Computed values

Crystal	Symmetry	Case	Functional	Remark	E_f [eV]
Zr4AuSnC2	P-6m2	neutral Zr vacancy (site 2 of 2), 32-atom cell, from the pure elements	DFT (PBEsol)	-	4.57
TaNb2WS8	Imm2	neutral V_S center (site 3 of 4), relative to the pure elements, supercell of 24 atoms	rVV10	-	2.48
Sr2Rh4Sn3Bi	P-4m2	neutral V_Sr center, relative to the pure elements, supercell of 30 atoms	PET-OMAD-S (machine-learned potential)	-	3.43
BaFeNiP2	C2	neutral V_Ni center, relative to the pure elements, supercell of 30 atoms	DFT (r2SCAN)	-	1.72
Au5Sn2Sb2	C2/m	neutral V_Sn center, relative to the pure elements, supercell of 27 atoms	DFT (PBEsol)	-	1.08
Ag4BiSb	F-43m	neutral Bi_Sb center, relative to the pure elements, supercell of 48 atoms	DFT (r2SCAN)	doubtful	-0.32
ScBiSe	P4/nmm	neutral Bi_Se center, relative to the pure elements, supercell of 24 atoms	DFT (r2SCAN)	-	2.14
BaPd6Si4	P-6m2	neutral V_Si center (9-fold site), relative to the pure elements, supercell of 33 atoms	r2SCAN+D3(BJ)+SOC	doubtful: it includes the strain energy of another functional's geometry	2.08
Mg2IrAl3	P63/mmc	neutral Ir_Al center, relative to the pure elements, supercell of 36 atoms	MACE-MPA-0 (machine-learned potential)	-	-0.93
CaScCuS2Te	Cmcm	neutral Te-on-S antisite, 36-atom cell, from the pure elements	r2SCAN+SOC	doubtful: it includes the strain energy of another functional's geometry	1.27
RuIrO4	Cmmm	neutral V_O center (next to 2 Ir and 1 Ru), relative to the pure elements, supercell of 24 atoms	optB86b-vdW	doubtful: it includes the strain energy of another functional's geometry	3.73
Y4P3Se	I4/mmm	neutral P_i center, relative to the pure elements, supercell of 32 atoms	OFR2	doubtful: it includes the strain energy of another functional's geometry	3.00
SrRu2P2	I4/mmm	neutral B interstitial, 25-atom cell, from the pure elements	r2SCAN+SOC	-	1.33
Zr3Ta5C8	Cm	neutral Zr_Ta center (site 3 of 5), relative to the pure elements, supercell of 48 atoms	MACE-MPA-0 (machine-learned potential)	-	-0.45
La2Ir4CuSi3	P-4m2	neutral Si vacancy (4-fold site), 30-atom cell, from the pure elements	hybrid DFT (HSE06)	doubtful: it includes the strain energy of another functional's geometry	2.40
Al7P3As3Sb	Imm2	neutral V_Al center (site 3 of 7), relative to the pure elements, supercell of 28 atoms	optB88-vdW	doubtful: it includes the strain energy of another functional's geometry	3.71
MnAuO3	P21/m	neutral H interstitial, 30-atom cell, from the pure elements	r2SCAN+rVV10	not the ground state	-0.45
Ag3GaBi3S8	R-3m	neutral Ag_i center, relative to the pure elements, supercell of 30 atoms	DFT (PBEsol)	-	-0.19
WPt	Amm2	neutral Pt_W center (next to 8 Pt and 4 W), Pt-rich limit, 36-atom supercell	BEEF-vdW	doubtful: it includes the strain energy of another functional's geometry	0.28
PdSi2P3	Imm2	neutral P vacancy (next to 1 Pd and 3 Si), 30-atom cell, from the pure elements	DFT (r2SCAN)	-	3.17
Ca5InSi2	Fmmm	neutral Ca vacancy (14-fold site), 32-atom cell, from the pure elements	PET-OMAD-S (machine-learned potential)	-	1.86
Mg3ZrIr4	P4/mmm	neutral Mg-on-Ir antisite, 32-atom cell, from the pure elements	DFT (PBEsol)	-	0.56
Hf2ZrCr2N5	R-3m	neutral Hf_Zr center, relative to the pure elements, supercell of 40 atoms	MACE-MPA-0 (machine-learned potential)	-	-0.19
HfTiIr4Zn2	P4/mmm	neutral V_Zn center (site 1 of 2), relative to the pure elements, supercell of 32 atoms	r2SCAN+SOC	doubtful: it includes the strain energy of another functional's geometry	2.23
Sn5Ge3Si4	P1	neutral Ge vacancy (next to 1 Ge, 2 Si and 1 Sn), 24-atom cell, from the pure elements	DFT (r2SCAN)	doubtful	1.59
Fe6CoGe	P4/mmm	neutral V_Fe center (site 1 of 3), relative to the pure elements, supercell of 32 atoms	DFT (PBEsol)	-	1.58
Sc2Pd5Au5	C2/m	neutral V_Pd center (next to 5 Au, 4 Pd and 3 Sc), relative to the pure elements, supercell of 36 atoms	DFT (r2SCAN)	-	1.45
Mg7Al	I4/mmm	neutral Mg vacancy (next to 12 Mg), 40-atom cell, Al-rich	hybrid DFT (HSE06)	doubtful: it includes the strain energy of another functional's geometry	0.72
CdZn2S3	Imm2	neutral V_Zn center, relative to the pure elements, supercell of 30 atoms	DFT (r2SCAN)	-	4.69
Ag2Cu	P4/mmm	neutral Cu vacancy, 24-atom cell, Ag-rich	hybrid DFT (HSE06)	doubtful: it includes the strain energy of another functional's geometry	0.72
In4AsSb3	I-42m	neutral In-on-Sb antisite (site 2 of 2), 32-atom cell, from the pure elements	DFT (PBEsol)	doubtful: the k-mesh, or the interpolation on it, may be too coarse	0.93
Ga4BAs5	R3m	neutral V_As center (site 3 of 5), relative to the pure elements, supercell of 70 atoms	PET-OMat-S (machine-learned potential)	-	2.46